Calculated properties

Ca2ZrHfO6 in P4mm was studied in WC, where its electron effective mass m* equals 0.66 m₀.